| Compound | Symmetry | Functional | Colour CIELAB (L*) | Colour CIELAB (a*) | Colour CIELAB (b*) | Colour CIELAB (C*) |
|---|---|---|---|---|---|---|
| Ca3Mg7Ga4 | C2/m | DFT-r2SCAN | 83 | 0.00 | -1 | 1 |
| GaZnCr4C2 | P-6m2 | DFT-r2SCAN | 77 | -1 | 10 | 10 |
| Ti2VAl | Fm-3m | DFT-r2SCAN | 76 | -1 | -4 | 4 |
| Ga6AgMg | Cmmm | DFT-r2SCAN | 96 | 0.00 | 1 | 1 |
| In8Cu | I4/mmm | DFT-r2SCAN | 96 | 0.00 | 1 | 1 |
| Pt2MgYGe2 | P-3m1 | DFT-r2SCAN | 71 | 8 | 7 | 11 |
| GaCo2Ti2 | P4/mbm | DFT-r2SCAN | 80 | -1 | 0.00 | 1 |
| Ni2MgSi | Pnma | DFT-r2SCAN | 77 | 2 | 6 | 7 |
| CuIr5Mg6 | Cmmm | DFT-r2SCAN | 83 | 2 | 6 | 6 |
| RuMg2Y2 | I4/mmm | DFT-r2SCAN | 81 | 0.00 | 2 | 2 |
| Os2Ca2Ge2C | C2/m | DFT-r2SCAN | 69 | 0.00 | -3 | 3 |
| InSr3Li2 | P-3m1 | DFT-r2SCAN | 75 | -5 | -6 | 8 |
| Mg2Pd3Zn6 | P-1 | DFT-r2SCAN | 83 | 3 | 5 | 6 |
| InRuNiSc | Pmmm | DFT-r2SCAN | 76 | 3 | 5 | 6 |
| Ir4ZrMg3 | P4/mmm | DFT-r2SCAN | 81 | -2 | 7 | 7 |
| Ga2VZr6 | P-62m | DFT-r2SCAN | 79 | 1 | 5 | 5 |
| Al3GaTi2 | Cmmm | DFT-r2SCAN | 79 | -3 | 8 | 8 |
| Sn3Rh9Y3Si2 | P-62m | DFT-r2SCAN | 78 | 0.00 | 6 | 6 |
| Zn3Au2Zr | P6/mmm | DFT-r2SCAN | 76 | -1 | 6 | 6 |
| Ga4CuPd2Sr | R-3m | DFT-r2SCAN | 83 | -2 | 16 | 16 |
| Al3Hf4 | P6/mmm | DFT-r2SCAN | 83 | 0.00 | 3 | 3 |
| Ga3Cu8Ca3 | C2/m | DFT-r2SCAN | 84 | 0.00 | 6 | 6 |
| MgCu4ZnIn2 | P4/mmm | DFT-r2SCAN | 85 | -1 | -2 | 2 |
| Zr3S | Cmcm | DFT-r2SCAN | 79 | 2 | 2 | 3 |